At the DFT-r2SCAN level, Ge1 Li8 O6 (space group P63cm) (uniaxial strain ∥ [1-100]: +4.5%) shows a directional harmonic mean hole mass ⟨1/m_h*⟩⁻¹ of 2.344 mₑ, a strain energy of 7.047 meV/atom and a σ_uniaxial (tensile > 0) of 5.281 GPa. According to RPBE, LuAP (space group C2/m) (remark: doubtful: it includes the strain energy of another functional's geometry) has an E_form of -2.94 eV atom⁻¹. According to DFT-PBEsol, ordered Zn2Sn0.5Si0.5O4 (space group I-4) has a mean atomic volume of 12.4 Å3/atom. According to GW (G0W0@PBE), strontium titanate (space group P4mm) has a calculated minimum direct band gap of 3.758 eV. In experiments on SrTiO3 (cubic perovskite, Pm-3m), the smallest direct gap is 3.75 eV. According to DFT-r2SCAN, Pb1 Si7 (space group R3m) has a lattice parameter a of 3.960 Å, a length of lattice vector c of 39.18 Å, a density of 3.781 g/cm3 and a mean NN distance of 2.384 Å. According to DFT-PBE, a sheet of HfTe2 has a work function of 4.75 eV. According to optB88-vdW, ordered GaSe0.5S0.5 (space group P3m1) has a m_e* of 0.15 mₑ. At the DFT-PBE level, Cu2 Ni1 Pt1 (space group P3m1) shows a mean atomic volume of 12.9 Å3/atom. According to PW91, Ga1 Li2 P1 Te1 (space group P4/mmm) has a D(E) averaged from about 0.2 eV below to about 0.2 eV above E_F of 0.254 states/eV per atom. At the DFT-PBEsol level, GaAl3N4 (space group P-4m2) (-3.6% biaxial strain in the (110) plane) shows a m_e* of 0.37 mₑ. At the SevenNet-0 (machine-learned potential) level, In2PSb (space group P-4m2) shows an E_form of -0.12 eV atom⁻¹. At the DFT-PBEsol level, BaSiO3 (space group Amm2) (+2% biaxial strain in the (001) plane) shows a lattice parameter a of 3.256 Å, a lattice constant b of 6.460 Å, a length of lattice vector c of 6.426 Å, a density of 5.244 g/cm3, a mean NN distance of 1.877 Å and a minimum first-shell distance around O of 1.622 Å. When unstrained BaSiO3 (orthorhombic, P212121) is measured, the density is 4.399 g/cm³ (298 K).